Calculated properties

Formula	Symmetry	Functional	Result
InSb2Se	C2/m, No. 12	r2SCAN	rms Fermi velocity 5.66 10⁵ m/s; plasma frequency ω_p along a 3.20 eV; intraband plasma frequency for b-axis polarisation 2.12 eV; c-axis plasma frequency 1.82 eV; ratio of the largest to the intermediate plasma frequency (r2SCAN) 1.5
NiRuSi4	P4/mmm, No. 123	r2SCAN	rms Fermi velocity 6.50 10⁵ m/s; plasma frequency ω_p along a 5.54 eV; intraband plasma frequency for b-axis polarisation 5.54 eV; c-axis plasma frequency 4.73 eV
Zr5Te3I	Cm, No. 8	r2SCAN	rms Fermi velocity 3.64 10⁵ m/s; plasma frequency ω_p along a 2.07 eV; intraband plasma frequency for b-axis polarisation 2.67 eV; c-axis plasma frequency 2.07 eV
NiGe2	Fm-3m, No. 225	r2SCAN	rms Fermi velocity 8.59 10⁵ m/s; plasma frequency ω_p along a 6.59 eV; intraband plasma frequency for b-axis polarisation 6.59 eV; c-axis plasma frequency 6.59 eV
LiTi3Pt2O	Fd-3m, No. 227	r2SCAN	rms Fermi velocity 1.72 10⁵ m/s; plasma frequency ω_p along a 2.12 eV; intraband plasma frequency for b-axis polarisation 2.12 eV; c-axis plasma frequency 2.12 eV
ScHfC2	R-3m, No. 166	r2SCAN	rms Fermi velocity 6.43 10⁵ m/s; plasma frequency ω_p along a 6.34 eV; intraband plasma frequency for b-axis polarisation 6.34 eV; c-axis plasma frequency 6.03 eV
YMgTe2	P-3m1	r2SCAN	rms Fermi velocity 5.67 10⁵ m/s; plasma frequency ω_p along a 3.94 eV; intraband plasma frequency for b-axis polarisation 3.94 eV; c-axis plasma frequency 1.10 eV
Ba3BiN4	Immm, No. 71	r2SCAN	rms Fermi velocity 2.72 10⁵ m/s; plasma frequency ω_p along a 2.53 eV; intraband plasma frequency for b-axis polarisation 0.43 eV; c-axis plasma frequency 2.44 eV
Hf2BN	Cmcm, No. 63	r2SCAN	rms Fermi velocity 6.15 10⁵ m/s; plasma frequency ω_p along a 4.23 eV; intraband plasma frequency for b-axis polarisation 3.78 eV; c-axis plasma frequency 4.79 eV
PdGe2	Fm-3m, No. 225	r2SCAN	rms Fermi velocity 9.92 10⁵ m/s; plasma frequency ω_p along a 6.90 eV; intraband plasma frequency for b-axis polarisation 6.90 eV; c-axis plasma frequency 6.90 eV
L12 Cu3Zn	-	r2SCAN	rms Fermi velocity 11.65 10⁵ m/s; plasma frequency ω_p along a 9.14 eV; intraband plasma frequency for b-axis polarisation 9.14 eV; c-axis plasma frequency 9.14 eV
Ti3V2Sn3	P63/mcm, No. 193	r2SCAN	rms Fermi velocity 1.95 10⁵ m/s; plasma frequency ω_p along a 1.19 eV; intraband plasma frequency for b-axis polarisation 1.19 eV; c-axis plasma frequency 2.28 eV
Ba2HgSbO6	Fm-3m, No. 225	r2SCAN	rms Fermi velocity 4.05 10⁵ m/s; plasma frequency ω_p along a 2.82 eV; intraband plasma frequency for b-axis polarisation 2.82 eV; c-axis plasma frequency 2.82 eV
CaN4	I4/mmm, No. 139	r2SCAN	rms Fermi velocity 3.71 10⁵ m/s
Ti3Pd2CdO	Fd-3m, No. 227	r2SCAN	rms Fermi velocity 2.05 10⁵ m/s; plasma frequency ω_p along a 2.02 eV; intraband plasma frequency for b-axis polarisation 2.02 eV; c-axis plasma frequency 2.02 eV
Rb2KBi3O9	P4/mmm, No. 123	r2SCAN	rms Fermi velocity 2.63 10⁵ m/s; plasma frequency ω_p along a 2.48 eV; intraband plasma frequency for b-axis polarisation 2.48 eV; c-axis plasma frequency 2.45 eV
ZrTi3	Pmmn, No. 59	r2SCAN	rms Fermi velocity 2.90 10⁵ m/s; plasma frequency ω_p along a 3.21 eV; intraband plasma frequency for b-axis polarisation 3.32 eV; c-axis plasma frequency 3.27 eV
Bi3Te4	R-3m, No. 166	r2SCAN	rms Fermi velocity 7.06 10⁵ m/s; plasma frequency ω_p along a 4.73 eV; intraband plasma frequency for b-axis polarisation 4.73 eV; c-axis plasma frequency 3.07 eV
BaSrBiZnO6	F-43m, No. 216	r2SCAN	rms Fermi velocity 2.49 10⁵ m/s; plasma frequency ω_p along a 2.56 eV; intraband plasma frequency for b-axis polarisation 2.56 eV; c-axis plasma frequency 2.56 eV
ScZr3C4	Pm-3m, No. 221	r2SCAN	rms Fermi velocity 6.67 10⁵ m/s; plasma frequency ω_p along a 4.92 eV; intraband plasma frequency for b-axis polarisation 4.92 eV; c-axis plasma frequency 4.92 eV
TlTiS2	P63/mmc, No. 194	r2SCAN	rms Fermi velocity 5.16 10⁵ m/s; plasma frequency ω_p along a 4.98 eV; intraband plasma frequency for b-axis polarisation 4.98 eV; c-axis plasma frequency 1.61 eV
Sn2As3	R-3m, No. 166	r2SCAN	rms Fermi velocity 10.44 10⁵ m/s; plasma frequency ω_p along a 7.19 eV; intraband plasma frequency for b-axis polarisation 7.19 eV; c-axis plasma frequency 8.06 eV
Nb3S2	I4/mmm, No. 139	r2SCAN	rms Fermi velocity 5.44 10⁵ m/s; plasma frequency ω_p along a 5.12 eV; intraband plasma frequency for b-axis polarisation 5.12 eV; c-axis plasma frequency 2.45 eV; in-plane ⟨ω_p⟩ (r2SCAN) 5.12 eV
Cu9Zn5	R-3m, No. 166	r2SCAN	rms Fermi velocity 11.01 10⁵ m/s; plasma frequency ω_p along a 8.16 eV; intraband plasma frequency for b-axis polarisation 8.16 eV; c-axis plasma frequency 8.35 eV